Simulation summary

formula & symmetry & method & theoretical energy gap [eV] \\
\hline
trigonal AlMgLiF$_{6}$ & P312, no. 149 & HSE06 & 10.20 \\
rhombohedral CsVF$_{6}$ (cesium hexafluorovanadate(V)) & R$\bar{3}$, no. 148 & r2SCAN & 3.73 \\